Simulation summary

Compound	Space group	Method	Result
CrNbTa₂	No. 123	DFT (r2SCAN)	plasma frequency 6.27 eV; rms Fermi velocity 4.72 ×10⁵ m/s; resistivity times mean free path 6.36 ×10⁻¹⁶ Ω m²; lowest plasma frequency 4.39 eV; highest plasma frequency 7.02 eV; resistivity times mean free path along best axis 5.09 ×10⁻¹⁶ Ω m²
Zn₅AuAg₄	No. 123	DFT (r2SCAN)	plasma frequency 8.75 eV; rms Fermi velocity 13.9 ×10⁵ m/s; resistivity times mean free path 9.17 ×10⁻¹⁶ Ω m²; lowest plasma frequency 8.48 eV; highest plasma frequency 8.89 eV; resistivity times mean free path along best axis 8.76 ×10⁻¹⁶ Ω m²
CuNi	No. 194	DFT (r2SCAN)	plasma frequency 5.62 eV; rms Fermi velocity 4.82 ×10⁵ m/s; resistivity times mean free path 7.81 ×10⁻¹⁶ Ω m²; lowest plasma frequency 4.92 eV; highest plasma frequency 5.94 eV; resistivity times mean free path along best axis 6.84 ×10⁻¹⁶ Ω m²
MnRu2As	Fm-3m	DFT (r2SCAN)	plasma frequency 4.17 eV; rms Fermi velocity 4.50 ×10⁵ m/s; resistivity times mean free path 13.4 ×10⁻¹⁶ Ω m²
Y4MgRuCu2	R-3m	DFT (r2SCAN)	plasma frequency 4.04 eV; rms Fermi velocity 4.43 ×10⁵ m/s; resistivity times mean free path 14.1 ×10⁻¹⁶ Ω m²; lowest plasma frequency 3.90 eV; highest plasma frequency 4.11 eV; resistivity times mean free path along best axis 13.7 ×10⁻¹⁶ Ω m²
Pt₆Ca₂As	No. 12	DFT (r2SCAN)	plasma frequency 4.00 eV; rms Fermi velocity 4.90 ×10⁵ m/s; resistivity times mean free path 15.8 ×10⁻¹⁶ Ω m²; lowest plasma frequency 3.48 eV; highest plasma frequency 4.65 eV; resistivity times mean free path along best axis 11.5 ×10⁻¹⁶ Ω m²
GaInAuLa	No. 216	DFT (r2SCAN)	plasma frequency 5.11 eV; rms Fermi velocity 7.20 ×10⁵ m/s; resistivity times mean free path 14.8 ×10⁻¹⁶ Ω m²
Ru₂PrGe₂	No. 139	DFT (r2SCAN)	plasma frequency 4.45 eV; rms Fermi velocity 5.90 ×10⁵ m/s; resistivity times mean free path 15.4 ×10⁻¹⁶ Ω m²; lowest plasma frequency 3.63 eV; highest plasma frequency 5.74 eV; resistivity times mean free path along best axis 10.0 ×10⁻¹⁶ Ω m²
Zr5Al2Te2	Cmce	DFT (r2SCAN)	plasma frequency 1.69 eV; rms Fermi velocity 2.41 ×10⁵ m/s; resistivity times mean free path 45.7 ×10⁻¹⁶ Ω m²; lowest plasma frequency 1.47 eV; highest plasma frequency 1.99 eV; resistivity times mean free path along best axis 33.8 ×10⁻¹⁶ Ω m²
δ-TaN	Fm-3m	DFT (r2SCAN)	plasma frequency 10.62 eV; rms Fermi velocity 10.9 ×10⁵ m/s; resistivity times mean free path 4.91 ×10⁻¹⁶ Ω m²
AgSr₂	No. 12	DFT (r2SCAN)	plasma frequency 3.25 eV; rms Fermi velocity 4.56 ×10⁵ m/s; resistivity times mean free path 23.3 ×10⁻¹⁶ Ω m²; lowest plasma frequency 2.87 eV; highest plasma frequency 3.85 eV; resistivity times mean free path along best axis 17.6 ×10⁻¹⁶ Ω m²
MgAg₂Rb₃Br₉	No. 164	r2SCAN+rVV10	plasma frequency 1.34 eV; rms Fermi velocity 3.32 ×10⁵ m/s; resistivity times mean free path 93.4 ×10⁻¹⁶ Ω m²; lowest plasma frequency 1.03 eV; highest plasma frequency 1.47 eV; resistivity times mean free path along best axis 78.8 ×10⁻¹⁶ Ω m²